gas-phase reaction MoO2(NEt2)2 → MoO2(NEt2) + NEt2
functional: a collision-limit estimate on CCSD(T)//PBE0-D3(BJ)
remark: not checked against measurements
log10 of an upper bound on the high-pressure rate constant in s⁻¹ at 200 °C: -15.7
log10 of an upper bound on the high-pressure rate constant in s⁻¹ at 300 °C: -9.3
log10 of an upper bound on the high-pressure rate constant in s⁻¹ at 400 °C: -4.9

gas-phase reaction Ge(iPr)Cl3 → GeCl3 + iPr
functional: a collision-limit estimate on ωB97M(2)//PBE0-D3(BJ)
remark: not checked against measurements
log10 of an upper bound on the high-pressure rate constant in s⁻¹ at 200 °C: -15.4
log10 of an upper bound on the high-pressure rate constant in s⁻¹ at 300 °C: -9.2
log10 of an upper bound on the high-pressure rate constant in s⁻¹ at 400 °C: -4.9

gas-phase reaction ReO3Cl → ReO3 + Cl
functional: a collision-limit estimate on PBE0-D3(BJ)
remark: not checked against measurements
log10 of an upper bound on the high-pressure rate constant in s⁻¹ at 200 °C: -27.7
log10 of an upper bound on the high-pressure rate constant in s⁻¹ at 300 °C: -19.9
log10 of an upper bound on the high-pressure rate constant in s⁻¹ at 400 °C: -14.4

gas-phase reaction InCl2(NEtMe) → InCl2 + NEtMe
functional: a collision-limit estimate on ωB97M-V//PBE0-D3(BJ)
remark: not checked against measurements
log10 of an upper bound on the high-pressure rate constant in s⁻¹ at 200 °C: -6.0
log10 of an upper bound on the high-pressure rate constant in s⁻¹ at 300 °C: -1.5
log10 of an upper bound on the high-pressure rate constant in s⁻¹ at 400 °C: 1.6